Simulation summary

compound	case	functional	remark	result
(001)-oriented tetragonal BaTiO₃ film (P4mm) sandwiched between shorted oxygen-terminated RuO₂(110) electrodes	11 cation planes thick, ending in TiO2, rutile RuO2 strained to fit the film, abrupt single-domain model, at the interface that the polarization points away from	r2SCAN+rVV10	not checked against measurements	interfacial Ti–O contact density (Ti in the film, O in the electrode) 5.1 per nm²; closest Ti(film)···O(electrode) contact 1.86 Å; mean interfacial bond length between film Ti and electrode O 2.05 Å; interfacial O–Ru contact density (O in the film, Ru in the electrode) 5.1 per nm²; closest O(film)···Ru(electrode) contact 1.94 Å; mean interfacial bond length between film O and electrode Ru 1.97 Å
a shorted capacitor of tetragonal (P4mm) PbZr0.5Ti0.5O3 (001) between SrO-ended SrIrO3(001) electrodes	17 cation planes thick, ending in (Zr,Ti)O2, ordered alloy, cubic perovskite SrIrO3 strained to fit the film, abrupt single-domain model, at the interface that the polarization points toward	r2SCAN+rVV10	not checked against measurements	interfacial Ti–O contact density (Ti in the film, O in the electrode) 3.1 per nm²; closest Ti(film)···O(electrode) contact 1.79 Å; mean interfacial bond length between film Ti and electrode O 1.79 Å; interfacial Zr–O contact density (Zr in the film, O in the electrode) 3.1 per nm²; closest Zr(film)···O(electrode) contact 1.96 Å; mean interfacial bond length between film Zr and electrode O 1.96 Å
shorted SrMoO₃(001)/PbTiO₃(001)/SrMoO₃(001) MFM stack (tetragonal P4mm ferroelectric, SrO electrode termination)	17 cation planes thick, ending in TiO2, cubic perovskite SrMoO3 strained to fit the film, abrupt single-domain model, at the interface that the polarization points toward	r2SCAN+rVV10	not checked against measurements	interfacial Ti–O contact density (Ti in the film, O in the electrode) 6.6 per nm²; closest Ti(film)···O(electrode) contact 1.89 Å; mean interfacial bond length between film Ti and electrode O 1.89 Å; interfacial O–Sr contact density (O in the film, Sr in the electrode) 26.6 per nm²; closest O(film)···Sr(electrode) contact 2.77 Å; mean interfacial bond length between film O and electrode Sr 2.77 Å
shorted SrIrO₃(001)/BaTiO₃(001)/SrIrO₃(001) MFM stack (tetragonal P4mm ferroelectric, SrO electrode termination)	17 cation planes thick, ending in TiO2, cubic perovskite SrIrO3 strained to fit the film, abrupt single-domain model, at the interface that the polarization points toward	r2SCAN+rVV10	not checked against measurements	interfacial Ti–O contact density (Ti in the film, O in the electrode) 6.4 per nm²; closest Ti(film)···O(electrode) contact 1.83 Å; mean interfacial bond length between film Ti and electrode O 1.83 Å; interfacial O–Sr contact density (O in the film, Sr in the electrode) 25.4 per nm²; closest O(film)···Sr(electrode) contact 2.81 Å; mean interfacial bond length between film O and electrode Sr 2.81 Å